Crystal  Space group  System  Theory  Remark  Result
TiNbCo₄  F4̄3m  Co_Nb×, simulation box of 24 atoms  DFT (PBEsol)  doubtful  density of states within about 0.4 eV of the Fermi level 1.497 states/eV per atom; spin polarisation near the Fermi level -8.28 %; net spin moment of the cell 3.314 μB; largest spin moment on one atom 0.947 μB
In₃PSb₂  P3m1  S_Sb (site 1 of 2), substituted fraction x = 1/8  r2SCAN meta-GGA  -  density of states within about 0.4 eV of the Fermi level 0.120 states/eV per atom
Hf₅CN₄  I4/m  C_N×, simulation box of 30 atoms  DFT-LDA  -  density of states within about 0.4 eV of the Fermi level 0.246 states/eV per atom
Co2HfSi2  I4/mmm  neutral Co-on-Hf antisite, 25-atom cell  DFT (PBEsol)  -  density of states within about 0.4 eV of the Fermi level 0.590 states/eV per atom; spin polarisation near the Fermi level -5.11 %; net spin moment of the cell 0.686 μB; largest spin moment on one atom 0.611 μB
Sc₂ZrAs₂S₂  Pmmm  N_S (next to 2 Sc and 2 Zr), substituted fraction x = 1/8  DFT (PBEsol)  -  density of states within about 0.4 eV of the Fermi level 0.363 states/eV per atom
Ge3C  P3m1  Ga substituting for Ge (next to 4 Ge), 1 in 27  DFT (PBEsol)  -  density of states within about 0.4 eV of the Fermi level 0.212 states/eV per atom
AlB2-type HfB₂  P6/mmm  Hᵢ×, biaxial ε∥ = +1.6% on (0001), 24 atoms/cell  LAK  -  density of states within about 0.4 eV of the Fermi level 0.126 states/eV per atom
tr3-CaSi₂  -  -  DFT (PBEsol)  doubtful  density of states within about 0.4 eV of the Fermi level 0.226 states/eV per atom